cubic indium oxide, B dopant on an O site (B_O), charge state +5, B relaxed off-center, resembling an interstitial–vacancy pair by hybrid DFT (HSE06) → interatomic distance between B and the 4th nearest of the oxygen atoms neighboring it or its starting position 1.50 angstrom, B–O stretching force constant for the 4th nearest O among the neighbors of B and of its initial site 8.7 eV/Å², length of each of the 2 shortest B–In contacts, counting neighbors of B and of its unrelaxed position 2.69 angstrom, k_stretch(B–In) for the 2 nearest In neighbouring B or its starting site 5.0 eV/Å², boron–indium separation (3rd closest In atom neighbouring B or its initial position) 2.73 angstrom, stretching constant k(B–In) for the 3rd nearest In among atoms neighboring B or its starting site 4.6 eV/Å²